Calculated properties

[DFT-r2SCAN] amorphous InGaZnO₄ cooled from the melt at 270 K/ps, 13 O atoms (those within 4 Å of the defect) at an O vacancy holding one H (charge -1; as H on metal; the missing O was bonded to 2 In and 2 Ga; nearest metals Ga at 1.8 Å, Ga at 2.3 Å, In at 2.5 Å, Zn at 3.4 Å and In at 3.5 Å) (remark: not checked against measurements; a learned potential made the glass; the structure isn't a minimum in HSE06; it may ionize in a larger cell; metals trap two of the electrons, and in HSE06 such forms are almost never as stable as charge +1; includes a lasting rearrangement of the glass; without the cell's charged background, about 0.2 eV higher per unit of positive charge): average initial-state O 1s BE shift vs. the same atoms in the defect-free cell = -0.16 eV